DFT results

Task: estimate the DFT-PBE result for a (11-20)-oriented surface of Pb4Se4SnTe [R3m] (8.7 Å thick film).
Answer: electron affinity 3.7 eV